Q: What does HSE06 give for orthorhombic ZrCu2Te3 (Imm2)?
A: The computed minimum vertical band gap is 1.307 eV and the mh* (harmonic average over directions) is 0.464 mₑ.